DFT results

| crystal | system | functional | remark | result |
|---|---|---|---|---|
| underdense amorphous InGaZnO4 of density 5.53 g/cm³ | Zn atom (bonded to 4 O; 3.55 Å from the defect) at an O vacancy (charge +2; the missing O was bonded to 2 In, 1 Ga and 1 Zn; nearest metals Zn at 2.2 Å, In at 2.5 Å, In at 2.6 Å, Ga at 3.0 Å and Ga at 3.3 Å) | LAK on r2SCAN geometries | such values missed their lab check; a learned potential made the glass; includes a lasting rearrangement of the glass | ⁶⁷Zn NQCC (C_Q) 20.5 MHz |
| gaseous TiI2 | name: titanium diiodide | PBE0-D3(BJ)//ωB97X-D3(BJ) | not checked against measurements; a ground state's spin is unsure | adiabatic electron affinity EA_ad 1.71 eV |
| otherwise H-covered Si(001)-2×1 | reaction Cl* + H* → HCl(g) (recombinative desorption; both atoms leave one Si atom) with both atoms from the first of two neighbouring top atoms that aren't dimerised (SiH-Cl and SiH-H), 2.36 nm² cell | ωB97M-V//r2SCAN+rVV10 with a CCSD(T) cluster correction | r2SCAN+rVV10 missed its lab check on barriers | E_act 2.96 eV; energy barrier of the reverse surface reaction, from adsorbed products 0.58 eV |
| non-crystalline In2O3 | In atom (bonded to 5 O; 2.69 Å from the defect) at interstitial H (charge +1; as a hydroxyl; nearest metals In at 2.5 Å, In at 2.5 Å, In at 2.7 Å, In at 2.8 Å and In at 2.9 Å) | HSE06 on r2SCAN geometries | such values missed their lab check, which had only other elements; a learned potential made the glass; the sign means little, as η is near 1 | ¹¹⁵In nuclear quadrupole coupling constant (C_Q) 135 MHz |